Simulation summary

Crystal, Symmetry, Method, Volume per atom [Å3/atom]
Cs4SeCl2, "Cmmm, orthorhombic", r²SCAN, 51.7